DFT results

At the PBE level, Ta₅WC₆ (010) [Cmmm] (20.1-Å-thick slab) shows a specific surface energy of 1.47 J m-2.
At the PBE level, LaNiZnSi (100) [Cmmm] (4.2-Å-thick slab) shows a specific surface energy of 1.08 J m-2.